Computed values

[r²SCAN with spin–orbit coupling] SnNi₅Mn₂ (Pbam): magnetic anisotropy constant = 0.16 MJ/m³, magnetic anisotropy energy = 0.014 meV per magnetic atom, magnetic anisotropy field = 0.32 T, magnetic hardness parameter = 0.37, bound on the energy product = 228 kJ/m³
[r²SCAN with spin–orbit coupling] Ni₉FeNb₂ (P4/mmm): magnetic anisotropy constant = 0.52 MJ/m³, magnetic anisotropy energy = 0.23 meV per magnetic atom, magnetic anisotropy field = 3.3 T, magnetic hardness parameter = 2.03, bound on the energy product = 32 kJ/m³
[r²SCAN with spin–orbit coupling] Mn₂CrSi₆ (C222): magnetic anisotropy constant = 0.091 MJ/m³, magnetic anisotropy energy = 0.030 meV per magnetic atom
[r²SCAN with spin–orbit coupling] Pt₈PdNi₂ (C2/m): magnetic anisotropy constant = 1.80 MJ/m³, magnetic anisotropy energy = 0.90 meV per magnetic atom, magnetic anisotropy field = 14 T, magnetic hardness parameter = 4.70, bound on the energy product = 20 kJ/m³
[r²SCAN with spin–orbit coupling] Fe₅La₂Si₄ (Fmmm): magnetic anisotropy constant = 0.75 MJ/m³, magnetic anisotropy energy = 0.17 meV per magnetic atom
[r²SCAN with spin–orbit coupling] Ru₂FeMn (P4/mmm): magnetic anisotropy constant = 0.94 MJ/m³, magnetic anisotropy energy = 0.16 meV per magnetic atom
[r²SCAN with spin–orbit coupling] FeZn13 (C2/m): magnetic anisotropy constant = 0.0035 MJ/m³, magnetic anisotropy energy = 0.0043 meV per magnetic atom
[r²SCAN with spin–orbit coupling] CrAgTe₂ (R3m): magnetic anisotropy constant = 0.13 MJ/m³, magnetic anisotropy energy = 0.084 meV per magnetic atom
[r²SCAN with spin–orbit coupling] Mn2CuZn6 (P6/mmm): magnetic anisotropy constant = 0.27 MJ/m³, magnetic anisotropy energy = 0.11 meV per magnetic atom
[r²SCAN with spin–orbit coupling] VAl₂F₉ (P3̄m1): magnetic anisotropy constant = -0.17 MJ/m³, magnetic anisotropy energy = -0.16 meV per magnetic atom
[r²SCAN with spin–orbit coupling] VTiS₃ (R3̄): magnetic anisotropy constant = 0.051 MJ/m³, magnetic anisotropy energy = 0.028 meV per magnetic atom
[r²SCAN with spin–orbit coupling] Mo₂VBaO₈ (P3̄m1): magnetic anisotropy constant = 0.20 MJ/m³, magnetic anisotropy energy = 0.26 meV per magnetic atom
[r²SCAN with spin–orbit coupling] norbergite-type Fe₃BO₆: magnetic anisotropy constant = 0.014 MJ/m³, magnetic anisotropy energy = 0.0028 meV per magnetic atom
[r²SCAN with spin–orbit coupling] Ni₂NbZrGe₄ (P4mm): magnetic anisotropy constant = 0.092 MJ/m³, magnetic anisotropy energy = 0.036 meV per magnetic atom
[r²SCAN with spin–orbit coupling] Pt₅Co (P4/mmm): magnetic anisotropy constant = 3.71 MJ/m³, magnetic anisotropy energy = 2.0 meV per magnetic atom, magnetic anisotropy field = 18 T, magnetic hardness parameter = 4.15, bound on the energy product = 54 kJ/m³
[r²SCAN with spin–orbit coupling] NaCrGe2O6 (C2/c): magnetic anisotropy constant = 0.035 MJ/m³, magnetic anisotropy energy = 0.025 meV per magnetic atom